When a substitutional Sc impurity at the Ti site in rutile titania in No. 136 is calculated with DFT-HSE06, the nearest-neighbour Sc–O distance, charge state +1 is 1.97 angstrom, the Sc displacement from the ideal lattice site, charge state +1 is 0.30 angstrom, the nearest-neighbour Sc–O distance, charge state -1 is 2.07 angstrom and the Sc displacement from the ideal lattice site, charge state -1 is 0.00 angstrom.